Calculated properties

crystal  system  method  remark  result
reaction SnBrI2(g) + e⁻ → SnBrI⁺(g) + I(g) + 2e⁻  -  B2GP-PLYP-D3(BJ)//ωB97X-D3(BJ)  not checked against measurements  thermochemical threshold energy at 0 K 9.94 eV
InGaZnO4 (amorphous, low density, 5.53 g/cm³)  O atom (bonded to 2 In and 1 Ga; to 3 In without the defect; 2.16 Å from the defect) at an O vacancy (charge +2; the missing O was bonded to 1 In, 1 Ga and 1 Zn; nearest metals Ga at 1.8 Å, Zn at 1.8 Å, In at 2.2 Å, Zn at 2.8 Å and Zn at 3.3 Å)  LAK on r²SCAN geometries  such values missed their lab check; a learned potential made the glass  quadrupole coupling C_Q of ¹⁷O 6.46 MHz